Computed values

[PET-OMAD-S (machine-learned potential)] Sr2CaV2O7 (space group Amm2): compression modulus = 161 GPa
[MGGAC] ScAgHfS4 (space group Imma): theoretical E_gap = 1.2 eV